1. Li3TbDy2S6 (C2/m): r2SCAN meta-GGA minimum lithium–sulfur bond distance d_min 2.72 Å, minimum dysprosium–sulfur bond distance d_min 2.73 Å, minimum terbium–sulfur bond distance d_min 2.74 Å
2. C2H6OS (P21/c): r²SCAN+rVV10 minimum carbon–hydrogen bond distance d_min 1.09 Å, minimum oxygen–sulfur bond distance d_min 1.51 Å
3. BaPdGa (Pbcm): r2SCAN meta-GGA minimum palladium–gallium bond distance d_min 2.62 Å, minimum barium–palladium bond distance d_min 3.12 Å
4. Cr2RuRh (Cm): r2SCAN meta-GGA minimum chromium–rhodium bond distance d_min 2.60 Å, minimum chromium–ruthenium bond distance d_min 2.61 Å
5. PuI2F4 (P-1): r²SCAN+rVV10 minimum plutonium–fluorine bond distance d_min 2.25 Å, closest I–I contact distance 2.66 Å
6. In2ZrF6 (P-3m1): r²SCAN+rVV10 minimum zirconium–fluorine bond distance d_min 2.01 Å, minimum indium–fluorine bond distance d_min 2.29 Å
7. MnFe2Ir5 (Pbam): r2SCAN meta-GGA minimum manganese–iridium bond distance d_min 2.62 Å, minimum iron–iridium bond distance d_min 2.64 Å
8. Zr3Ti2Zn3 (Immm): r2SCAN meta-GGA minimum titanium–zinc bond distance d_min 2.73 Å, minimum zirconium–zinc bond distance d_min 2.85 Å
9. YFe4Al8 (I4/mmm): r2SCAN meta-GGA closest Fe–Fe contact distance 2.50 Å, minimum iron–aluminum bond distance d_min 2.52 Å, minimum yttrium–aluminum bond distance d_min 2.98 Å
10. AgZn2 (C2/m): r2SCAN meta-GGA closest Zn–Zn contact distance 2.66 Å, minimum silver–zinc bond distance d_min 2.73 Å
11. VFeRuPt (Pmmm): r2SCAN meta-GGA minimum iron–platinum bond distance d_min 2.62 Å, minimum vanadium–ruthenium bond distance d_min 2.62 Å
12. CaHCl2 (C2/m): r²SCAN+rVV10 closest H–H contact distance 0.75 Å, minimum hydrogen–chlorine bond distance d_min 2.68 Å, minimum calcium–chlorine bond distance d_min 2.75 Å
13. Nb2Ni (I4/mcm): r2SCAN meta-GGA closest Ni–Ni contact distance 2.43 Å, minimum niobium–nickel bond distance d_min 2.63 Å
14. MgRuSbO6 (P42nm): r2SCAN meta-GGA minimum ruthenium–oxygen bond distance d_min 1.93 Å, minimum antimony–oxygen bond distance d_min 1.98 Å, minimum magnesium–oxygen bond distance d_min 2.05 Å
15. Sr3Bi5 (Fdd2): r²SCAN+rVV10 closest Bi–Bi contact distance 3.18 Å, minimum strontium–bismuth bond distance d_min 3.45 Å
16. Sc5AuAl4 (P4/mmm): r2SCAN meta-GGA minimum scandium–gold bond distance d_min 2.91 Å, minimum scandium–aluminum bond distance d_min 2.92 Å
17. TbPo (Fm-3m): r²SCAN+rVV10 minimum terbium–polonium bond distance d_min 3.15 Å
18. NbMo (Cmmm): r2SCAN meta-GGA minimum niobium–molybdenum bond distance d_min 2.77 Å
19. K3AcSb2Se6 (C2/m): r²SCAN+rVV10 minimum antimony–selenium bond distance d_min 2.91 Å, minimum actinium–selenium bond distance d_min 3.09 Å, minimum potassium–selenium bond distance d_min 3.21 Å
20. Ba4SbP (P4/mmm): r²SCAN+rVV10 minimum barium–phosphorus bond distance d_min 3.33 Å, minimum barium–antimony bond distance d_min 3.53 Å
21. Fe3CoB4 (Pm): r2SCAN meta-GGA closest B–B contact distance 1.78 Å, minimum cobalt–boron bond distance d_min 2.09 Å, minimum iron–boron bond distance d_min 2.12 Å
22. K2CeI6 (R-3): r²SCAN+rVV10 minimum cerium–iodine bond distance d_min 3.02 Å, minimum potassium–iodine bond distance d_min 3.50 Å
23. C11H8Br2 (P21): r²SCAN+rVV10 minimum carbon–hydrogen bond distance d_min 1.07 Å, closest C–C contact distance 1.21 Å, minimum carbon–bromine bond distance d_min 1.90 Å
24. Cu14ZnSi (Amm2): r2SCAN meta-GGA closest Cu–Cu contact distance 2.50 Å, minimum copper–silicon bond distance d_min 2.52 Å, minimum copper–zinc bond distance d_min 2.52 Å